Formula & Symmetry & Case & Functional & Remark & Result \\
\hline
Hf$_2$TiNbN$_4$ & Pmn2$_1$, orthorhombic & - & DFT (PBE) & - & density of states within about 0.4 eV of the Fermi level 0.363 states/eV per atom \\
zinc-blende GaP & F-43m & Ge substituting for P, 1 in 16 & DFT (PBEsol) & - & substitution energy 1.5 eV \\
GeSi$_2$ & P3m1, trigonal & neutral point defect V$_{Si}$ (site 3 of 8), 48-atom supercell, Ge-rich conditions & DFT-LDA & doubtful & formation energy 3.0 eV \\
carbon & R$\bar{3}$m, rhombohedral & freestanding sheet, number of layers: 4 & optB86b-vdW & - & cleavage energy 0.5 J/m² \\
gallium(II) sulfide & - & freestanding sheet & PBE+D3 & - & electron affinity 3.8 eV \\
Ta$_4$MoS$_{10}$ & Cm, monoclinic & freestanding sheet, number of layers: 2 & DFT-LDA & - & density of states within about 0.2 eV of the Fermi level 0.504 states/eV per atom \\
TaMoC2 & P-6m2 & - & r2SCAN meta-GGA & - & volume 11 Å³ per atom \\
MoSeTe & P63mc & sheet, 2 layers & vdW-DF-C09 & - & calculated smallest direct gap 0.771 eV \\
Pb$_5$S$_4$Se(010) slab & C2/m, monoclinic & thickness t = 6.4 Å & rSCAN & doubtful: it includes the strain energy of another functional's geometry & surface energy 0.6 J/m² \\
Sn$_2$S$_3$Se & P$\bar{1}$, triclinic & neutral point defect S$_{i}$, 24-atom cell, chemical potentials of the pure elements & SCAN & doubtful: it includes the strain energy of another functional's geometry & formation energy 1.8 eV \\
NbSTe & R3m, rhombohedral & - & PBE+D3(BJ) & - & formation energy -0.8 eV per atom \\
Mg$_3$SeTe$_2$ & I$\bar{4}$m2, tetragonal & neutral point defect V$_{Mg}$ (next to 4 Te), 30-atom cell, chemical potentials of the pure elements & r2SCAN meta-GGA & - & formation energy 4.3 eV \\